{"formula": "SiGe", "sg": "P-3m1, #164", "case": "neutral Ge_{Si} defect, Si-rich environment, 36 atoms per supercell", "xc": "SevenNet-0 (machine-learned potential)", "formation energy E_f [eV]": 0.01}
{"formula": "In4Ga2P3As3", "sg": "Cm", "case": "neutral P vacancy (site 3 of 3), 36-atom cell, from the pure elements", "xc": "PBEsol", "remark": "doubtful", "formation energy E_f [eV]": 2.32}
{"formula": "MgCd2ZnS4", "sg": "Pm", "case": "neutral Mg vacancy, under -1.2% of biaxial strain in the (001) plane ({10-10} on the underlying hexagonal axes), 32-atom cell, from the pure elements", "xc": "PET-OMat-S+D3(BJ) (machine-learned potential)", "formation energy E_f [eV]": 5.58}
{"formula": "ScGa3O6", "sg": "Cm, #8", "case": "neutral V_{O} defect (next to 3 Ga), 30-atom supercell, referenced to the pure elements", "xc": "SevenNet-l3i5+D3(BJ) (machine-learned potential)", "formation energy E_f [eV]": 4.55}